Simulation summary

HfZrPtSe6 (P3m1, no. 156), biaxial ε∥ = +0.5%, (0001) plane
functional: rVV10
remark: without LO-TO splitting
highest zone-center phonon: 243 cm⁻¹

BaZrN2 (P4/nmm, no. 129)
functional: DFT (PBEsol)
remark: without LO-TO splitting
highest zone-center phonon: 706 cm⁻¹

Ag5InF8 (C2/m, no. 12)
functional: r2SCAN meta-GGA
remark: without LO-TO splitting
highest zone-center phonon: 463 cm⁻¹

TaRhCoCu (F-43m, no. 216)
functional: DFT (PBEsol)
remark: without LO-TO splitting
highest zone-center phonon: 228 cm⁻¹

Be4Se3O (P-43m)
functional: DFT-LDA
remark: without LO-TO splitting
highest zone-center phonon: 655 cm⁻¹

InSbO4 (F-43m)
functional: SevenNet-0 (machine-learned potential)
remark: without LO-TO splitting
highest zone-center phonon: 918 cm⁻¹

Ta3In (P4/mmm, no. 123), biaxial ε∥ = -1.2%, (100) plane
functional: HISS+SOC
remark: without LO-TO splitting
highest zone-center phonon: 195 cm⁻¹

SnGeO4 (I-4m2, no. 119), at p = 20 GPa
functional: DFT (PBEsol)
remark: without LO-TO splitting
highest zone-center phonon: 901 cm⁻¹

NiAs-type niobium monosulfide (P63/mmc, no. 194), -1% uniaxial strain parallel to [1-100]
functional: HSE06 hybrid DFT
remark: without LO-TO splitting
highest zone-center phonon: 399 cm⁻¹

SrZrSi2O7 (Cmcm, no. 63)
functional: SevenNet-l3i5+D3(BJ) (machine-learned potential)
remark: without LO-TO splitting
highest zone-center phonon: 1181 cm⁻¹

TeAsCl (P63mc, no. 186), -1.2% uniaxial strain parallel to [1-100]
functional: r2SCAN+D3(BJ)
remark: without LO-TO splitting
highest zone-center phonon: 265 cm⁻¹

Cs2AuInH6 (Cm, no. 8)
functional: HSE06 hybrid DFT
remark: without LO-TO splitting
highest zone-center phonon: 2063 cm⁻¹

Sr2ZnO2I2 (C2/m)
functional: AM05
remark: without LO-TO splitting
highest zone-center phonon: 639 cm⁻¹

In2Si2S3O3 (P1, no. 1), -1% uniaxial strain parallel to [001]
functional: PET-MAD-S 1.6 (machine-learned potential)
remark: without LO-TO splitting
highest zone-center phonon: 843 cm⁻¹

ScCo4Zn (F-43m, no. 216), +4.5% uniaxial strain parallel to [111]
functional: r2SCAN meta-GGA
remark: without LO-TO splitting
highest zone-center phonon: 353 cm⁻¹

Cs2ScInBr6 (R-3)
functional: PET-MAD-S 1.6 (machine-learned potential)
remark: without LO-TO splitting
highest zone-center phonon: 224 cm⁻¹

Ir2GaAl (P4/mmm, no. 123)
functional: optB88-vdW
remark: without LO-TO splitting
highest zone-center phonon: 350 cm⁻¹

Mg2KInS4 (I-42m), on the lattice of Mg2AgInS4
functional: r2SCAN meta-GGA
remark: without LO-TO splitting
highest zone-center phonon: 397 cm⁻¹

ZnRh2NiC (P4/mmm, no. 123)
functional: HSE06 hybrid DFT
remark: without LO-TO splitting
highest zone-center phonon: 522 cm⁻¹

Co2NiAl (P4/mmm, no. 123), at p = 12 GPa
functional: DFT-LDA
remark: without LO-TO splitting
highest zone-center phonon: 404 cm⁻¹

SnGe5 (P3m1, no. 156)
functional: GFN1-xTB (tight binding)
remark: without LO-TO splitting
highest zone-center phonon: 249 cm⁻¹

La2RhGe (Amm2, no. 38)
functional: DFT (PBEsol)
remark: without LO-TO splitting
highest zone-center phonon: 175 cm⁻¹

AlGa3Se4F4 (P3m1, no. 156), in the unit cell of AlGa3S4F4
functional: r2SCAN+D3(BJ)
remark: without LO-TO splitting
highest zone-center phonon: 829 cm⁻¹

Ta5Fe (Cmmm, no. 65)
functional: r2SCAN meta-GGA
remark: without LO-TO splitting
highest zone-center phonon: 201 cm⁻¹